DFT results

Within r²SCAN, CrRh3Se4 in P-43m is found to have a principal EFG component Vzz at the Cr site of -0.30 ×10²¹ V/m², a ηQ(Cr) of 0.00, a size of the Cr NMR quadrupolar coupling CQ of 1.08 MHz, a max. NQR freq. (Cr) of 0.540 MHz, a principal EFG component Vzz at the Rh site of -2.04 ×10²¹ V/m² and a ηQ(Rh) of 0.00.

Within r²SCAN, MgZn in Pmma is found to have a CIELAB lightness L* of 92, an a* (CIELAB colour) of 3, a CIELAB yellow-blue coordinate b* of -2 and a CIELAB chroma C* of 4.

Within r²SCAN, BaRhCu2 in R3m is found to have a nearest-neighbour bond length d(Rh–Cu) of 2.50 angstrom, a shortest Cu–Cu distance of 2.51 angstrom and a nearest-neighbour bond length d(Ba–Rh) of 2.94 angstrom.

Ag3CrF7 in Cmmm was studied in r2SCAN+U, where its computed band-gap energy equals 0.00 eV.

BaSr3Te4 in Pm-3m was studied in r2SCAN+rVV10 shifted to the HSE06 gap, where its n(0) equals 2.33, its optical dielectric constant equals 5.44, its refractive index at a wavelength of 589 nm equals 2.51, its absorption threshold for vertical transitions at α = 1 μm⁻¹ equals 2.89 eV, its computed blueshift of the absorption onset from the bandgap equals 0.50 eV and its absorption threshold for vertical transitions at α = 10 μm⁻¹ equals 3.20 eV.

Sc4MgCo3 in P4/mmm was studied in r²SCAN, where its nearest-neighbour bond length d(Sc–Co) equals 2.67 angstrom and its shortest Mg–Mg distance equals 3.16 angstrom.

ScAs3O9 in Cc was studied in r²SCAN, where its elastic modulus c11 equals 87.2 GPa, its elastic modulus c12 equals 32.5 GPa, its elastic modulus c13 equals 15.0 GPa, its elastic modulus c22 equals 81.2 GPa, its elastic modulus c23 equals 25.5 GPa and its elastic modulus c33 equals 55.7 GPa.

Within r²SCAN, W5N6 in P63/mcm is found to have a tungsten 5d occupation number per atom of 4.1, a centre of gravity of the occupied W 5d states with respect to the Fermi energy of -4.64 eV, a nitrogen 2p occupation number per atom of 4.1 and a centre of gravity of the occupied N 2p states with respect to the Fermi energy of -6.02 eV.